AlN (aluminum nitride) in P63mc, ordered substitutional alloy with Ga occupying 1/2 of the Al sites, wurtzite-type, uncharged AlGaN2 cell in space group P3m1 with full (0001) monolayers of Ga by DFT (PBEsol) → mean lattice constant a (of the host's cell) 3.148 Å, mean lattice constant c (of the host's cell) 5.100 Å